DFT results

Compound, Symmetry, Theory, Result
cubic Cs₂LiBiBr₆, Fm3̄m, r²SCAN+rVV10, average Bader volume of Cs 39.6 Å³; average Bader volume of Li 3.9 Å³; average Bader volume of Bi 21.0 Å³; average Bader volume of Br 39.2 Å³
tetragonal WFe₃, P4/mmm, DFT (r2SCAN), average Bader volume of W 15.4 Å³; average Bader volume of Fe 11.6 Å³
trigonal Yb₂In₃Ga, P3m1, DFT (r2SCAN), average Bader volume of Yb 18.4 Å³; average Bader volume of In 28.8 Å³; average Bader volume of Ga 25.2 Å³
Sn4Bi2P, R-3m, r²SCAN+rVV10, average Bader volume of Sn 26.3 Å³; average Bader volume of Bi 33.4 Å³; average Bader volume of P 25.6 Å³
tetragonal URu₄B₄, I4₁/acd, DFT (r2SCAN), average Bader volume of U 17.6 Å³; average Bader volume of Ru 14.1 Å³; average Bader volume of B 7.7 Å³
orthorhombic Ag₂ScAsSe₄, Imma, DFT (r2SCAN), average Bader volume of Ag 19.2 Å³; average Bader volume of Sc 10.9 Å³; average Bader volume of As 17.7 Å³; average Bader volume of Se 26.6 Å³
monoclinic C₁₅H₁₅Cl₅Cu₅N₃S₃, Cm, r²SCAN+rVV10, average Bader volume of N 13.6 Å³; average Bader volume of H 4.9 Å³; average Bader volume of Cu 14.5 Å³; average Bader volume of C 10.0 Å³; average Bader volume of S 20.0 Å³; average Bader volume of Cl 30.9 Å³
orthorhombic HfZr₂O, Pnna, DFT (r2SCAN), average Bader volume of Hf 21.9 Å³; average Bader volume of Zr 19.4 Å³; average Bader volume of O 10.4 Å³
orthorhombic YRhGe₂, Immm, DFT (r2SCAN), average Bader volume of Y 15.4 Å³; average Bader volume of Rh 20.5 Å³; average Bader volume of Ge 19.7 Å³
Ba2SbTeSe5, Cmc21, r²SCAN+rVV10, average Bader volume of Ba 28.0 Å³; average Bader volume of Sb 23.4 Å³; average Bader volume of Te 30.1 Å³; average Bader volume of Se 34.3 Å³
cubic MgAuSb, F4̄3m, DFT (r2SCAN), average Bader volume of Mg 6.6 Å³; average Bader volume of Au 30.5 Å³; average Bader volume of Sb 30.9 Å³
Ag3BiCd2O6, C2/m, DFT (r2SCAN), average Bader volume of Ag 22.4 Å³; average Bader volume of Bi 12.8 Å³; average Bader volume of Cd 14.5 Å³; average Bader volume of O 13.2 Å³
monoclinic C₁₀H₆F₄O₄, P2₁/c, r²SCAN+rVV10, average Bader volume of C 7.9 Å³; average Bader volume of H 6.3 Å³; average Bader volume of O 15.2 Å³; average Bader volume of F 14.4 Å³
orthorhombic Fe₂Pd₃Au₃, Pmmm, DFT (r2SCAN), average Bader volume of Fe 11.0 Å³; average Bader volume of Pd 15.7 Å³; average Bader volume of Au 18.0 Å³
tetragonal Ba₅Mg₄Ag₄, I4/m, DFT (r2SCAN), average Bader volume of Ba 35.3 Å³; average Bader volume of Mg 15.9 Å³; average Bader volume of Ag 46.2 Å³
orthorhombic Nb₄AuC₂, Cmcm, DFT (r2SCAN), average Bader volume of Nb 13.4 Å³; average Bader volume of Au 23.6 Å³; average Bader volume of C 12.1 Å³
rhombohedral Ta₂GaC, R3̄m, DFT (r2SCAN), average Bader volume of Ta 13.7 Å³; average Bader volume of Ga 19.2 Å³; average Bader volume of C 10.9 Å³
monoclinic TaTeS, P2₁/m, r²SCAN+rVV10, average Bader volume of Ta 14.0 Å³; average Bader volume of Te 31.7 Å³; average Bader volume of S 24.3 Å³
tetragonal NiIr₄CuGa₂, P4/mmm, DFT (r2SCAN), average Bader volume of Ni 9.4 Å³; average Bader volume of Ir 17.0 Å³; average Bader volume of Cu 9.5 Å³; average Bader volume of Ga 9.6 Å³
triclinic Li₈Ta₂O₉, P1̄, DFT (r2SCAN), average Bader volume of Li 3.0 Å³; average Bader volume of Ta 8.9 Å³; average Bader volume of O 15.2 Å³
orthorhombic K₂HgBr₄, Pbam, r²SCAN+rVV10, average Bader volume of K 21.1 Å³; average Bader volume of Hg 22.5 Å³; average Bader volume of Br 38.8 Å³
orthorhombic FeOTe, Cmmm, DFT (r2SCAN), average Bader volume of Fe 10.2 Å³; average Bader volume of O 13.0 Å³; average Bader volume of Te 27.8 Å³
orthorhombic W₂Pd₃Pt, Pmm2, DFT (r2SCAN), average Bader volume of W 13.9 Å³; average Bader volume of Pd 14.9 Å³; average Bader volume of Pt 16.9 Å³
C16H11N3PtS4, P-1, r²SCAN+rVV10, average Bader volume of Pt 21.8 Å³; average Bader volume of C 10.5 Å³; average Bader volume of N 12.8 Å³; average Bader volume of H 6.0 Å³; average Bader volume of S 26.0 Å³